H at an interstitial site in low-density amorphous InGaZnO4, ρ = 5.53 g cm⁻³, 168-atom sample no. 5, Fermi level at the conduction band minimum, against ½H2
functional: HISS
remark: a learned potential made the glass; the activation energy is too high, to judge by measurements
E_form,min + E_mig (long-range), charge +1: 0.70 eV